Calculated properties

Formula; System; Method; Remark; Result
clean W(110); "reaction SiH3(NSi2H6) → SiH3(NSi2H6)* (between the inhibitors) at a full inhibitor layer of aniline (bound by aniline → C6H6N* + ½ H2; 2.7 per nm²), lateral cell area: 1.48 nm²"; rev-vdW-DF2//r2SCAN+rVV10; "not checked against measurements; the inhibitors move aside, over an unknown barrier; the top may be a constrained point on the way into the layer"; "transition-state energy relative to the separated reactants -0.29 eV; activation barrier from the adsorbed state 0.32 eV"
amorphous HfO2 with a surface F density of 6.7 nm⁻²; Mo(CO)6 adsorbed, lateral cell area: 1.19 nm²; r2SCAN+rVV10; "includes a rearrangement of the surface; one patch of a glass that a learned potential made; the slab has a lower form"; "difference in cell dipole moment, after minus before adsorption (positive if its positive end points outward) 0.44 e Å; zero-point vibrational energy correction to E_ads 0.03 eV; adsorption entropy from harmonic vibrational frequencies at 250 °C and 1 bar -185 J/(mol K)"
OH-terminated amorphous SiO2 (4.1 OH nm⁻²); "MoO2Cl2 adsorbed on a full inhibitor layer of benzoic acid (bound by PhCOOH + OH* → C7H5O2* + H2O; 3.4 per nm²), lateral cell area: 1.45 nm²"; HSE06-D3(BJ)//r2SCAN+rVV10; "not checked against measurements; one patch of a glass that a learned potential made; the slab has a lower form"; molecular adsorption energy, E(surface + molecule) − E(surface) − E(molecule) -0.57 eV
bare TiN(100); "reaction [C6H5S]* + MoCl5 → Cl* + [C6H5S]MoCl4* at a full inhibitor layer of benzenethiol (bound by PhSH → C6H5S* + ½ H2; 2.8 per nm²), 1.78 nm² cell"; optB88-vdW//r2SCAN+rVV10; "not checked against measurements; in the adsorbed product the ligand only bridges to the surface"; reaction energy with the products still adsorbed, referenced to the separated reactants -2.62 eV